First-principles data

Si vacancy near the interface of a SiO₂ layer on 4H-SiC(11̄00), 0.2 Å into the 4H-SiC from interface 2, at a site bonded to 3 C + 1 O / TASK (remark: one site in one model; the same calculation in HSE06 missed its lab check) / trap energy ET − EV for the -2/-3 transition, with EV of 4H-SiC 2.75 eV
PtSSe(S-Pt-Se)/PtS₂ on sliding AbC AbC → AbC BcA, PtSSe on top and its atoms listed from the bottom, sites lettered from the bottom, anions in capitals, strained to a common lattice / LDA (remark: not checked against measurements) / in-plane lattice constant 3.555 angstrom / change in the electrostatic potential step (top vacuum minus bottom vacuum) 22.8 mV / switchable 2D polarization (half the absolute change in out-of-plane dipole moment per unit area) 0.101 pC/m / sliding activation energy out of AbC AbC stacking 131.33 meV per unit cell / sliding barrier per unit area out of AbC AbC stacking 11.998 meV/Å² / sliding energy barrier from AbC BcA stacking 4.08 meV per unit cell
extra W atom in organosilicate glass (SiCOH) with CH₂ as a quarter of its bridges, charge 0, mean over cells / r2SCAN (remark: the glass is a bond-switching model) / Bader charge on the tungsten (W) atom before migration 1.69 e / net spin moment at the start of migration 1.3 Bohr magnetons / nearest-neighbor distance of W in the initial state of migration 1.68 angstrom / network deformation energy of the glass in the initial configuration of the diffusion hop 10.45 eV
Ti3SiC2 (P63/mmc), Pt on Si's site / RPBE on r²SCAN geometries (remark: not checked against measurements) / Pt impurity formation energy, referenced to bulk Pt and bulk Si 0.00 eV
hydroxylated α-cristobalite SiO₂(101) (4.9 OH/nm², single silanols), etch step (*O)SiCl3 + HF(g) → *OH + SiCl3F(g) (HF breaking the last Si-O back bond; once the site has reacted with 2 HCl), 1.63 nm² cell / rev-vdW-DF2//r²SCAN+rVV10 (remark: r2SCAN+rVV10 missed its lab check on barriers) / activation energy Ea with respect to the adsorbed reactant state 1.56 eV / transition-state energy relative to the separated reactants 0.92 eV / reverse barrier from the adsorbed products 1.21 eV
4H-SiC (P63mc), F on C's site next to Si on C's site, 4H polytype, charge 0, spin 1/2, on the quasi-cubic site of C and the quasi-cubic site of C, about C1 symmetry, nucleus: Si with 2 C at 1.88 to 1.91 Å and 2 Si at 2.21 to 2.45 Å, 3.21 Å from the atom with the most spin / PBEsol on HSE06 geometries / Voronoi spin population of the atom 0.067 electrons
In_P near the pseudomorphic In₀.₅Ga₀.₅As/InP(001) heterointerface, 8.1 Å into the InP from interface 1, at a site bonded to 4 In, Fermi level at the VBM of In0.5Ga0.5As, against tetragonal In and black P / r2SCAN (remark: one site in one model; not converged with the cell's size; not checked against measurements) / formation energy of the defect with charge q = +2 3.15 eV
h-boron nitride, carbon–hydrogen complex (C_B–Hᵢ), at the measured lattice, charge +1, spin 1/2, about C3v symmetry, nucleus: N with 1 C at 1.43 Å and 2 B at 1.47 Å, 2.03 Å from the atom with the most spin, mean of 3 alike / HSE06 (remark: this charge is never the stable one) / ¹⁴N A-tensor eigenvalue of smallest magnitude 1.86 MHz / ¹⁴N principal hyperfine coupling constant (middle by magnitude) 2.15 MHz / A(¹⁴N) principal value (largest in magnitude) 28.5 MHz / core-polarization correction to the ¹⁴N Fermi-contact hyperfine coupling -8.70 MHz
Si–Si bond of the Si cluster Si(SiH₃)₃–SiH₃ oxidized by aqueous CH3C(O)OOH in the presence of HF, 3 further explicit waters, etchant at 1 mol/L, its parts already together, multistep oxidation / r²SCAN-D4/SMD//B3LYP-D4 (remark: this method missed its lab check; the change with temperature is unreliable) / log10 k (Eyring, per bond, k in s⁻¹, 80 °C, 1 M preassociated etchant) -3.1
bixbyite yttrium(III) oxide, nitrogen–silicon complex (N_O–Si_Y), charge +4, C1 symmetry / r2SCAN / mean Si–O distance (defect Si to 3 O neighbours) 1.635 angstrom / mean N–O distance (defect N to 2 O neighbours) 1.470 angstrom / total spin magnetic moment 0 Bohr magnetons
an As vacancy near the interface of pseudomorphic In0.5Al0.5As on In0.5Ga0.5As(001), 9.5 Å into the In0.5Ga0.5As from interface 2, at a site bonded to 2 Ga + 2 In / r2SCAN (remark: one site in one model; shallow levels aren't counted) / charge state stable throughout the band gap of In₀.₅Ga₀.₅As 1 e
Mo(110) (clean), band of the antisymmetric Mo-N stretch of N bonded to C and three Mo (the lower in wavenumber of 2 such; one mode per cell) at the reacting site after the step NMe2* → NMe* + CH3* (earlier: NMe2 is adsorbed alone), 1.1 nm² cell / rev-vdW-DF2 (remark: such values missed their lab check in r2SCAN+rVV10; the product may have lower forms) / harmonic frequency ω 356 1/cm
one Cd atom on free-standing monolayer 1T-HfSe2 with two Se vacancies, one in each face and as close as they can be / HSE06+rVV10 on r²SCAN+rVV10 geometries (remark: the same calculation in r2SCAN+rVV10 missed its lab check; the empty opening is metastable) / E_sheet + E_free atom − E_sheet+atom at the most stable site 1.26 eV / transition-state energy for penetration relative to the free atom 0.03 eV / energy relative to an adatom on the pristine sheet at its deepest site -1.00 eV / energy at the through-sheet saddle point with respect to an adatom on the defect-free sheet 0.29 eV
zincblende SiGe, sulfur substitutional on silicon (S_Si), an ordered alloy, charge +1, spin 1/2, about Td symmetry, nucleus: Si with 4 Ge at 2.39 to 2.41 Å, 2.39 Å from the atom with the most spin, mean of 12 alike / r²SCAN on HSE06 geometries / Voronoi spin population of the atom 0.009 electrons
GaSb (space group F-43m) doped with Si to 1.1×10²¹ cm⁻³ (6.25% substitution of Ga), periodic array of neutral dopants, at the undoped r2SCAN+rVV10 lattice, no spin-orbit coupling / r2SCAN (remark: the same calculation in HSE06 missed its lab check; the sampled k-points may miss some valleys) / EF relative to the VB edge 1.101 eV / blue shift of the absorption edge 0.649 eV / electron effective mass from the plasma frequency 0.206 m_e / intraband plasma frequency 2.71 eV
gallium(III) nitride (GaN), fluorine–fluorine complex (F_N–F_N), charge +1, spin 1/2, about C1 symmetry, nucleus: N with 4 Ga at 1.94 to 1.95 Å, 1.95 Å from the atom with the most spin / r²SCAN on HSE06 geometries (remark: this charge is never the stable one; in a test radical the isotropic part was over 25% off the all-electron value) / ¹⁴N Fermi contact hyperfine constant 30.1 MHz / dipolar hyperfine coupling T of ¹⁴N (A∥ = A_iso + 2T) 3.39 MHz